Simulation summary

beryllium–iron neutral-atom pair in isolation, most stable electronic state found, E = 0 for the dissociated atoms; scalar-relativistic LDA (remark: not checked against measurements); interaction potential at an internuclear distance of 0.8 Å: 41.34 eV; interaction potential at an internuclear distance of 0.9 Å: 23.62 eV; interaction potential at an internuclear distance of 1 Å: 13.61 eV; interaction potential at an internuclear distance of 1.1 Å: 8.031 eV; interaction potential at an internuclear distance of 1.2 Å: 4.287 eV; interaction potential at an internuclear distance of 1.3 Å: 1.810 eV
the first transition state in the aqueous cleavage of the B-O bond of [B(OH)F2-OSiH3]⁻ (a cluster model of borosilicate glass) by HF, 3 further explicit waters, etchant at 1 mol/L, dissociative path; at this point: B-O breaks and H transfer; B3LYP-D4/C-PCM; distance between the central B and the leaving O: 2.308 Å; imaginary frequency magnitude: 65 1/cm
amorphous InGaZnO_x (In/Ga/Zn molar ratio 3/1/1), Ga atom (with a share of the trapped electrons; neighbours O at 1.87, 1.91 and 1.95 Å; nearest metal In at 2.63 Å; 1.64 Å from the defect) at an O vacancy holding one H (charge -1; as H on metal; the missing O was bonded to 2 In and 2 Zn; nearest metals Ga at 1.6 Å, In at 1.6 Å, Zn at 2.1 Å, Ga at 3.2 Å and Zn at 3.4 Å); r2SCAN meta-GGA (remark: not checked against measurements; a learned potential made the glass; it may ionize in a larger cell; metals trap two of the electrons, and in HSE06 such forms are almost never as stable as charge +1; without the cell's charged background, about 0.2 eV higher per unit of positive charge; with the core hole its sign may differ); initial-state gallium 1s core-electron binding energy minus its mean value in the film without defects: 0.17 eV; ΔE_B(Ga 1s, initial state) with respect to the same site in the defect-free cell: 0.05 eV
sodium–niobium neutral-atom pair in isolation, energetically lowest electronic state obtained; scalar-relativistic r2SCAN; ΔE from the lowest to the next-lowest electronic configuration found at R = 0.7 Å: 0.90 eV; ΔE from the lowest to the next-lowest electronic configuration found at R = 1.1 Å: 0.12 eV; ΔE from the lowest to the next-lowest electronic configuration found at R = 1.6 Å: 0.94 eV; ΔE from the lowest to the next-lowest electronic configuration found at R = 1.8 Å: 0.16 eV; ΔE from the lowest to the next-lowest electronic configuration found at R = 2 Å: 0.22 eV; ΔE from the lowest to the next-lowest electronic configuration found at R = 2.2 Å: 0.16 eV
the (11-23)[1-100] symmetric tilt grain boundary in hcp Ru; r2SCAN meta-GGA (remark: not checked against measurements); work of separation (W_sep): 5.13 J/m²
YPd3S4 [Pm-3n], geometry optimized at the r²SCAN level; HSE06 + Boltzmann transport with a constant mean free path (remark: the same calculation in r2SCAN missed its lab check; the mean Hall coefficient's sign depends on the scattering that is assumed); ordinary low-field Hall coefficient R_H at 295 K (negative for electrons): 4.27 ×10⁻¹⁰ m³/C
N_O defect in a-In-Ga-Zn-O with a cation ratio of In:Ga:Zn = 2:1:1, at an O position whose bonds measured 1.86 and 1.90 Å to Ga and 2.05 Å to In before the defect was introduced; r2SCAN meta-GGA (remark: a learned potential made the glass; not checked against measurements, and a related check on crystals missed; one site in one model); O vacancy filling energy relative to ½N2 (q = 0 empty, q = -1 filled, E_F at the CBM, negative if exothermic): 0.81 eV; O vacancy filling energy relative to ½N2 (q = +2 empty, q = -1 filled, E_F at the CBM, negative if exothermic): 1.35 eV
low-cristobalite SiO2(101) with 4.9 single silanol groups per square nanometre, reaction OH* + CF3COOH → O2CCF3* + H2O (surface group's replacement), A = 1.63 nm² per surface cell; r2SCAN+rVV10 (remark: not checked against measurements; a higher saddle may lie on the way; the saddle covers only a later part of the step); surface reaction barrier from the adsorbed reactant, E_act: 1.06 eV; transition state energy with respect to the isolated reactants: 0.14 eV; E_b,rev referenced to the adsorbed products: 0.64 eV
CoSn-type RhPb; r2SCAN meta-GGA (remark: not checked against measurements; the lattice has imaginary phonons at 295 K in one or more functionals); areal ballistic conductance for transport normal to the (0001) plane: 0.837 ×10¹⁵ S/m²; areal ballistic conductance for transport normal to the (10-10) plane: 0.238 ×10¹⁵ S/m²; areal ballistic conductance for transport normal to the (11-20) plane: 0.243 ×10¹⁵ S/m²; areal ballistic conductance for transport normal to the (10-11) plane: 0.636 ×10¹⁵ S/m²; ballistic conductance per area, mean over all planes: 0.482 ×10¹⁵ S/m²
SiH2N(C(CH3)(NCH3))(CH3)(a) fragmentation to SiHN(C(CH3)(NCH3))(CH3)(a) + H(a) on (011)-oriented IrSi with a terminating layer of Si (axes chosen so that b < a < c); RPBE//rev-vdW-DF2 (remark: the saddle has no imaginary mode on a rigid slab; the barrier may be too low, as DFT didn't follow the whole path); E_a from the adsorbed reactant: 0.29 eV
gas-phase dissociative ionization e⁻ + TaF5(SMe2) → TaF5 + Me2S⁺ + 2 e⁻; PBE0-D3(BJ)//ωB97X-D3(BJ) (remark: not checked against measurements); E_th (thermochemical, 0 K): 9.41 eV
pre-reaction adduct for gas-phase formation of Si(CH3)3(NH2) and Si(OCH3)(OSiH3)3 from Si(CH3)3(OCH3) and Si(NH2)(OSiH3)3, singlet; second reactant: a molecular model of an amino group on oxide; surface modeled: silicon oxynitride; PBE0-D3(BJ)//ωB97X-D3(BJ) (remark: not checked against measurements); relative enthalpy at 298 K (vs. separated reactants): -31.0 kJ mol⁻¹
clean (111) surface of iridium, surface Ir atom (bonded to 9 Ir, and to Ru of the adsorbate; level with the adsorbate-free surface's top heavy atom; one of 2 alike) beside reacted RuCp2 (split into C10H8Ru (on Ir) and 2 × H (on Ir)), coverage = 0.98/nm2; RPBE ΔSCF on r2SCAN+rVV10 geometries (remark: its lab check passed, but had no case like this; other products may be lower); Ir 4f7/2 binding energy (referenced to the Fermi level, calibrated to one measured line): 60.35 eV; ΔBE(Ir 4f7/2) vs. the substrate peak: -0.46 eV
amorphous InGaZnO_x (In/Ga/Zn molar ratio 1/1/2), In atom (bonded to 6 O; to 5 O without the defect; 3.84 Å from the defect) at an O vacancy (charge +2; the missing O was bonded to 3 In and 1 Zn; nearest metals In at 2.1 Å, In at 2.2 Å, Zn at 2.4 Å, In at 2.8 Å and Zn at 3.5 Å); HSE06 on r2SCAN geometries (remark: such values missed their lab check, which had only other elements; a learned potential made the glass; includes a lasting rearrangement of the glass); indium-115 quadrupolar coupling C_Q: 164 MHz
gaseous Ru(CH2CHCHCH2)(CO)3, at 10 Pa with 100 Pa N2 as the bath gas; unimolecular rate theory on PBE0-D3(BJ) (remark: the same calculation in ωB97M-V missed its lab check on main-group rates); log10 of the upper limit to the total single-step unimolecular decomposition rate in s⁻¹ at 100 °C: -6.5; log10 of the upper limit to the total single-step unimolecular decomposition rate in s⁻¹ at 200 °C: -1.2; log10 of the upper limit to the total single-step unimolecular decomposition rate in s⁻¹ at 300 °C: 2.2; log10 of the upper limit to the total single-step unimolecular decomposition rate in s⁻¹ at 400 °C: 4.4; temperature at which the maximum estimate of the total one-step unimolecular dissociation rate reaches 0.01 s⁻¹: 180 °C
a-Si3N4 surface bearing 4.3 NH2 groups and 4.3 NH groups per nm², reaction Mo(CO)6 → MoC6O6(NH2)* (in which the surface's Si-N bond parts, with what it took from the surface in brackets) at a full inhibitor layer of 2,2,6,6-tetramethyl-3,5-heptanedione (enol) (bound by Hthd + NH2* → C11H19O2* + NH3; 1.7 per nm²), A = 1.16 nm² per cell; optB88-vdW//r2SCAN+rVV10 (remark: not checked against measurements; from a constrained structure, not a true saddle; its edge-sharing tetrahedra may be unusually reactive; one patch of a glass that a learned potential made; the slab has a lower form); TS energy relative to separated reactants: 4.13 eV; E_TS − E_IS, with the adsorbed state as initial state (IS): 4.73 eV; TS energy on the inhibited surface relative to that on the uninhibited surface, each at its best site: 3.23 eV
the gas-phase reaction Al(C2H5)2(dmap) → Al(dmap) + CH3CH2CH2CH3, dmap: 1-dimethylamino-2-propoxide; CCSD(T)//PBE0-D3(BJ) (remark: not checked against measurements); ΔH_rxn at 298 K: 130.9 kJ mol⁻¹
Al(CH3)F2(a) → Al(CH3)F(a) + F(a) on CoAl(110)-Al/Co; harmonic transition-state theory on r2SCAN+rVV10//rev-vdW-DF2 (remark: the same calculation in rev-vdW-DF2 missed its lab check on barriers; the slab's lower magnetic state isn't used); log10 k_f(200 °C) in s⁻¹: 8.2; log10 k_f(300 °C) in s⁻¹: 9.1; log10 k_f(400 °C) in s⁻¹: 9.7; log10 of the reverse rate constant in s⁻¹ at 300 °C, per site at unit coverages: 12.2; log₁₀ of the surface reaction probability per collision from the gas phase at 300 °C: 0.0
reaction Rh(CH2CHCH2)3(g) + 18 HCOOH(g) → Rh(s) + 27 CO(g) + 33/2 H2(g) + 9 H2O(g); CCSD(T) with measured sublimation enthalpies; heat of reaction at 298 K (ΔH): 13.75 eV
the gas-phase silylation AlF3 + Si2H6 → Al(SiH3)F2 + SiH3F; ωB97X-D3(BJ); length of the newly formed Al–Si bond in the first product: 2.42 Å; Al–Si Mayer bond order in the first product (new bond): 0.97; q_Hirshfeld(Al) in product 1: 0.62 e; distance between the newly bonded Si and F atoms in the second product: 1.61 Å; Mayer bond order of the new Si-F bond in the second product: 1.06; Hirshfeld charge at the Si center of the second product: 0.43 e
dissociation step H2(ad) → 2 H(ad) on tetragonal MoSi2(112) with Si termination and 9.7 × 10¹⁴ preadsorbed H atoms per cm², in-plane cell area 1.24 nm²; RPBE//rev-vdW-DF2 (remark: the barrier may be too high, as the path starts above the reactants' lowest state; the surface itself rearranges; the layer rearranges into a higher form than its reference, and a lower one may exist; DFT didn't follow the whole path; it binds differently on the clean surface); transition-state destabilisation relative to the clean surface, both energies referenced to the gas (positive = less stable): 0.78 eV
gas-phase dissociative electron attachment e⁻ + SiF3(StBu) → SiF2(StBu) + F⁻; B2GP-PLYP-D3(BJ)//ωB97X-D3(BJ) (remark: not checked against measurements); E_th (thermochemical, 0 K): 3.45 eV
NH3 adsorbed on Si-terminated ZrSi2(021) (axes c < a < b); rev-vdW-DF2 (remark: this method missed its lab check on binding energies); free energy of adsorption with harmonic vibrational contributions at 200 °C and 10 Pa: 0.22 eV; free energy of adsorption with harmonic vibrational contributions at 300 °C and 10 Pa: 0.45 eV; free energy of adsorption with harmonic vibrational contributions at 400 °C and 10 Pa: 0.68 eV
a-HfO2 slab with 6.7 surface OH per nm², reaction O-H* + Hf(MeCp)2Me(OMe) → O-Hf(MeCp)2Me* + MeOH (Hf(MeCp)2Me(OMe) = methoxo(methyl)bis(methylcyclopentadienyl)hafnium) at a full inhibitor layer of acetylacetone (enol) (bound by Hacac + OH* → C5H7O2* + H2O; 3.3 per nm²), A = 1.19 nm² per cell; HSE06-D3(BJ)//r2SCAN+rVV10 (remark: not checked against measurements; a spectator ligand has slipped on or left its metal; a surface atom is drawn up, over an unknown barrier; one patch of a glass that a learned potential made); reaction energy from the separated reactants to the adsorbed products: 1.84 eV; net reaction energy with reactants and products at infinite separation: 2.74 eV
TiN (titanium nitride) [Fm-3m], randomly located titanium vacancy defects (V_Ti), 24% of Ti sites, equivalent to 12.0 per 100 total lattice sites; GGA-PBEsol; DOS at E_F: 0.11 states/(eV atom)
wurtzite ZnO with Mg on 16.7% of the cation sites, (0001) film at 0% biaxial strain, one quasi-random Zn40Mg8O48 cell, uniform polarization reversal through the layered hexagonal structure; GGA-PBEsol; P_s = ΔP/2 along the c axis: 84.2 μC cm⁻²
boron–bromine neutral-atom pair in isolation, most stable electronic state found, E = 0 for the dissociated atoms; scalar-relativistic Hartree-Fock (remark: not checked against measurements); interaction potential at an internuclear distance of 1.5 Å: -0.382 eV; interaction potential at an internuclear distance of 1.6 Å: -1.815 eV
CsCl-type TiBe, geometry optimized at the r²SCAN level; GGA-PBEsol; ρ₀λ figure of merit in the constant-mean-free-path approximation: 32.8 ×10⁻¹⁶ Ω m²
amorphous InGaZnO4 with a low mass density of 5.24 g cm⁻³, O atom (neighbours Ga at 1.91 Å (which has 4 O), Zn at 2.08 Å (5 O), In at 2.16 Å (6 O), In at 2.16 Å (5 O)), non-defective cell, melt-quench realization 6; LAK ΔSCF on r2SCAN geometries (remark: not checked against measurements; a learned potential made the glass); O 1s binding energy relative to the average for oxygen in the defect-free film: 0.07 eV
one Al atom on a free-standing InSe monolayer missing one Se atom from its upper face; rev-vdW-DF2 on r2SCAN+rVV10 geometries (remark: the same calculation in r2SCAN+rVV10 missed its lab check; a lower state that displaces an atom of the sheet isn't counted); binding energy at the most stable site, relative to the free atom (positive = bound): 2.21 eV; lowest-energy-site energy with respect to an adatom on the pristine monolayer: -0.78 eV
V2GaC MAX phase, geometry optimized at the r²SCAN level; r2SCAN meta-GGA; average carrier speed at the Fermi level: 3.83 ×10⁵ m/s
a Si dangling bond (backed by two Si and one O) near the interface of Hf0.5Zr0.5O2/SiO2 on Si(001), 0.5 Å into the Si from interface 4, the lower (001) face of Si against SiO2; HSE06 hybrid DFT (remark: one site in one model; shallow levels aren't counted); preferred charge state for a Fermi level at the Si valence-band edge: 1 e; stable defect charge at the n-type limit of the Si gap (E_F = E_CBM): -1 e